DFT results

At the LC-ωPBE-D3(BJ)/SMD//B3LYP-D4 level, H3O⁺-mediated Si–N hydrolysis in the SiN_x cluster model Si(NH2)2F-NHSiH3 in aqueous acid (4 added explicit waters, c(etchant) = 1 mol/L, along the associative path) (remark: this method missed its lab check; a structure keeps a stray imaginary mode) shows a ΔG of the second intermediate vs. separated reactants (adduct, 25 °C) of -26.9 kJ mol⁻¹.
According to PBE0-D3(BJ)/SMD//B3LYP-D4, hydrolytic cleavage of the silicon–oxygen bond of the SiO2 model compound Si(OH)3-OSi(OH)3 facilitated by aqueous H3PO4 (3 added explicit waters, c(etchant) = 1 mol/L, along the associative path) (remark: this method missed its lab check; a structure keeps a stray imaginary mode) has a ΔG of the second intermediate vs. separated reactants (adduct, 25 °C) of 78.1 kJ mol⁻¹.
According to PBE0-D3(BJ)/SMD//B3LYP-D4, the Ge-Ge bond-breaking step in germanium etching by aqueous F⁻ (cluster model GeH(GeH3)F-GeH3) (3 added explicit waters, c(etchant) = 1 mol/L, along the associative path) (remark: this method missed its lab check; a structure keeps a stray imaginary mode) has a ΔG of the second intermediate vs. separated reactants (bond broken, new group bound to the center, 25 °C) of 127.5 kJ mol⁻¹.
At the ωB97M-V/SMD//B3LYP-D4 level, the aqueous cleavage of the Si-N bond of SiH-NH at a corner of the cage Si4(NH)6, whose other corners bear H (a cluster model of silicon nitride) by acid hydrolysis with H3O⁺ (3 added explicit waters, c(etchant) = 1 mol/L, along the associative path) (remark: this method missed its lab check; a structure keeps a stray imaginary mode) shows a ΔG of the second intermediate vs. separated reactants (adduct, 25 °C) of -25.3 kJ mol⁻¹.